Crystal, Symmetry, Case, Functional, Remark, Isotropic HFCC of ²⁹Si [MHz], ²⁹Si anisotropic HFCC A_aniso (A∥ = A_iso + 2A_aniso) [MHz]
diamond cubic Si, Fd-3m, "interstitial B, charge 0, spin 1/2, about Cs symmetry, nucleus: Si with 4 Si at 2.35 to 2.36 Å, 5.61 Å from the atom with the most spin, mean of 2 alike", hybrid DFT (HSE06), this charge is never the stable one; the isotropic part lacks core polarization, -23.0, -2.27
3C-SiC, F-43m, "interstitial C, 3C polytype, charge 0, spin 1, about D2d symmetry, nucleus: Si with 4 C at 1.87 to 1.89 Å, 7.33 Å from the atom with the most spin, mean of 8 alike", hybrid DFT (HSE06), the isotropic part lacks core polarization, -3.52, -0.07
Si2N2O, Cmc21, "Al on Si's site next to a vacancy of N, charge -1, spin 1/2, about C1 symmetry, nucleus: Si with 1 O at 1.63 Å and 3 N at 1.70 to 1.73 Å, 2.95 Å from the atom with the most spin", hybrid DFT (HSE06), the isotropic part lacks core polarization, -29.8, -2.12
alpha-quartz SiO2, P3221, "N on O's site next to P on Si's site, charge +1, spin 1/2, about C1 symmetry, nucleus: Si with 3 O at 1.60 Å and 1 N at 1.75 Å, 1.75 Å from the atom with the most spin", PBEsol on HSE06 geometries, the isotropic part lacks core polarization, 27.9, -0.22
β-Si3N4, P63/m, "Sb on Si's site, charge 0, spin 1/2, about Cs symmetry, nucleus: Si with 4 N at 1.71 to 1.74 Å, 5.89 Å from the atom with the most spin, mean of 2 alike", DD-PBE0 on HSE06 geometries, this charge is never the stable one; the isotropic part lacks core polarization, -7.40, -0.50
HfSiO4, I41/amd, "vacancy of Hf, charge -1, spin 1/2, about C1 symmetry, nucleus: Si with 4 O at 1.61 to 1.69 Å, 1.69 Å from the atom with the most spin", r2SCAN on HSE06 geometries, this charge is never the stable one; the isotropic part lacks core polarization, 33.1, -0.88